Computed values

## Ga7AlP4Sb4 in No. 160
SevenNet-l3i5 (machine-learned potential) results
lowest zone-center optical phonon frequency (negative if imaginary): 26.60 cm-1

## alpha′-CoFe, uniaxially strained by +1.6% along [001]
PBEsol+SOC results
average DOS within approximately ±0.2 eV of the Fermi level: 0.824 states/eV per atom
maximum site-projected spin moment: 2.715 μ_B
largest orbital moment magnitude on any atom: 0.066 μ_B
expt.: unstrained Fe0.5Co0.5 (B2, Pm-3m): ordered moment 3 μB (for Fe, ordered alloy, approximate value, polarised neutron diffraction)

## Zr2AlC MAX phase in No. 194
SevenNet-0 (machine-learned potential) results
elastic stiffness c44: 48.60 GPa
Poisson's ratio (Voigt–Reuss–Hill average): 0.333
longitudinal sound velocity vl (polycrystalline): 5.890 km s⁻¹
shear sound speed (polycrystalline): 2.948 km s⁻¹
Debye temperature (elastic): 378.6 K

## CdTiO3 in Pnma, +1.6% uniaxial strain along [001]
DFT (PBEsol) results
median of the optical transition energies: 4.635 eV
energy relative to the unstrained structure: 1.948 meV/atom
uniaxial normal stress (compression negative): 3.772 GPa

## C3H5N9 in No. 2, +1.5% equibiaxial strain in (001)
HSE06+D3 results
first-shell N bond distance (max.): 1.439 Å
out-of-plane strain normal to (001): -1.303 %

## NiRhF6 in P-3
PET-OMat-S (machine-learned potential) results
bulk modulus B0: 36 GPa

## AgInSiSe4 in I-4
DFT (PBEsol) results
remark: doubtful
mean clamped-ion dielectric constant: 8.699
mean long-wavelength refractive index: 2.950

## Pb2CdSnTe4 in No. 160
PET-OMAD-S (machine-learned potential) results
formation energy per atom: -0.33 eV/atom

## ScMnC2 in No. 129
PET-OMat-S (machine-learned potential) results
remark: without LO-TO splitting
ω_max(Γ): 1211 cm-1

## tungsten mononitride in No. 186, -0.8% equibiaxial strain in (0001)
SCAN results
average DOS within approximately ±0.4 eV of the Fermi level: 0.375 states/eV per atom

## Pd2Ni13 in P-1
r2SCAN meta-GGA results
cell volume per atom: 11.2 Å^3/atom

## C14H24Ge2 in No. 12
HSE06+D3 results
calculated smallest direct gap: 5.821 eV
harmonic mean of the directional hole effective masses: 2.792 mₑ

## SrReF6 in No. 166, constrained to the BaReF6 lattice
HSE06 hybrid DFT results
calculated band-gap energy: 4.12 eV

## HgAl4Sb4Te in No. 160
SCAN+rVV10 results
harmonic mean of the directional hole effective masses: 0.183 mₑ

## Li3AgF6 in R3
r2SCAN meta-GGA results
cell volume per atom: 10.3 Å^3/atom

## Ti3Fe4In in P4/mmm
WC results
calculated band-gap energy: 0.00 eV

## Au6In2Sn in No. 12
HSE06 hybrid DFT results
average DOS within approximately ±0.2 eV of the Fermi level: 0.255 states/eV per atom

## C14H4Te12 in No. 2
HSE06+D3(BJ) results
calculated band-gap energy: 0.86 eV

## Mg2CoSn in P63/mmc, +1% biaxial strain in the (0001) plane, other dimensions held
r2SCAN meta-GGA results
mean nearest-neighbor separation: 2.689 Å
minimum first-shell coordination distance d_min of Mg: 2.819 Å
first-shell Mg bond distance (max.): 3.001 Å

## K2MnGeF6 in R-3, +1% biaxial strain in the (0001) plane
r2SCAN meta-GGA results
maximum site-projected spin moment: 4.586 μ_B
energy relative to the unstrained structure: 0.727 meV/atom
average in-plane stress (tensile positive): 0.974 GPa

## TiMoS2Se2 in P3m1, +1.5% uniaxial strain along [11-20]
DFT-LDA results
cell volume per atom: 18.8 Å^3/atom

## Ta2W3Mo2 in No. 166, +2% equibiaxial strain in (0001)
HSE06 hybrid DFT results
calculated band-gap energy: 0.00 eV

## MgNi2Al in No. 123
HSE06 hybrid DFT results
cell volume per atom: 12.8 Å^3/atom

## LiAgAl2Se4 in No. 121
DFT-LDA results
calculated band-gap energy: 1.38 eV

## L11 PtCu in R-3m
rSCAN results
average DOS within approximately ±0.2 eV of the Fermi level: 0.393 states/eV per atom
Fermi-surface average of vF: 8.005 10⁵ m/s

## RbTaBr6 in R-3m
DFT (PBEsol) results
elastic stiffness c33: 28.54 GPa
elastic stiffness c44: 6.55 GPa
Poisson's ratio (Voigt–Reuss–Hill average): 0.348

## AgZnGaSe3 in Cm, +1.5% uniaxial strain along [010]
MACE-MPA-0 (machine-learned potential) results
cell volume per atom: 25.3 Å^3/atom

## Ga4BP5 in I-4m2
MACE-MPA-0 (machine-learned potential) results
formation energy per atom: -0.28 eV/atom

## Ca2Ir4ZnSi3 in P-4m2
AM05 results
average DOS within approximately ±0.2 eV of the Fermi level: 0.315 states/eV per atom

## LiLaS2 in No. 166
DFT (PBEsol) results
density ρ: 3.932 g/cm^3
mean nearest-neighbor separation: 2.801 Å
a-axis lattice constant: 4.117 Å
length of lattice vector c: 18.12 Å
⟨dNN⟩ (S site, 6-fold coordination): 2.817 Å

## Ni5PbSi in No. 123
r2SCAN meta-GGA results
formation energy per atom: -0.11 eV/atom

## CeNF in R-3m
r2SCAN+D3(BJ) results
remark: doubtful
electron effective mass m*: 6.10 mₑ